DFT results

AlAs2B [R3m, rhombohedral], neutral vacant As site (Va_As) (next to 1 B), 28-atom supercell, referenced to the pure elements by PBE (remark: doubtful: it includes the strain energy of another functional's geometry) => ΔEf 0.67 eV
α-germanium(111) slab, 16.4 Å film with H-terminated surfaces by WC => conduction band minimum below the vacuum level 4.07 eV
Mo3N4W [P-3m1, trigonal], B dopant on a N site (B_N) (next to 3 Mo and 3 W), 1 in every 16 substituted by PBEsol => substitution energy 0.15 eV
CdMnSe2 [R3m, rhombohedral] by MACE-MPA-0+D3(BJ) (machine-learned potential) (remark: without LO-TO splitting) => maximum zone-center phonon frequency (no LO-TO splitting) 203 cm^-1
4H-SiC [P63mc] by HSE03 => computed energy band gap 2.94 eV [experiment: band gap = 3.1 eV (4H, 298 K)]
rhombohedral Sb2Te3 [R-3m], sheet, 1 layer by r2SCAN+D3(BJ) => energy of cleavage 0.33 J m-2
HfO9PbSi3 [P-6c2, hexagonal] by SevenNet-0 (machine-learned potential) => heat of formation -2.79 eV atom⁻¹
Au2Ti [I4/mmm, tetragonal], Ta dopant on a Ti site (Ta_Ti), 20% Ta doping by PBEsol => unit-cell parameter a 3.420 angstrom, length of lattice vector c 8.487 angstrom, ⟨d⟩ from the doped site to its 10 NNs 2.814 angstrom, change in cell volume per atom 0.718 %
AlAs5Ga4(100) slab [Imm2, orthorhombic], 6.0 Å thick by PBE => conduction band minimum below the vacuum level 4.80 eV
MoTe8Zr(100) slab [P422, tetragonal], 12.9 Å thick by vdW-DF-C09 => density of states within about 0.2 eV of the Fermi energy 0.654 states/eV per atom
NiTe2Zr6 [P-62m, hexagonal] by LDA => unit-cell parameter a 7.597 angstrom, length of lattice vector c 3.636 angstrom
N2VW(100) slab [Imm2, orthorhombic], 8.4 Å thick by vdW-DF-C09 (remark: doubtful: it includes the strain energy of another functional's geometry) => surface energy σ 3.31 J m-2
zinc-blende indium(III) arsenide [F-43m, cubic], neutral vacant As site (Va_As), 32-atom host supercell, As-rich regime by PBE => ΔEf 2.56 eV
Nb2SSn(010) slab [Imm2, orthorhombic], 7.1 Å thick by PBEsol => density of states within about 0.2 eV of the Fermi energy 0.986 states/eV per atom
AlGaN2(11-20) slab [P3m1, trigonal], 4.8 Å thick by r2SCAN+D3(BJ) => ionization potential 5.67 eV
CdMg2Se2Te2Zn [Cmm2, orthorhombic] by PBE => longitudinal sound velocity vl (polycrystalline) 3.752 km s⁻¹, isotropic aggregate VS 1.889 km s⁻¹, elastic-constant Debye temperature TD 202.9 K